DFT-PBEsol run on FeGa (Pm-3m), (110) surface, 8.1 Å film finished: magnetic moment = 0.98 μB/atom
WC run on α-Cl3Ti finished: magnetic moment = 0.25 μB/atom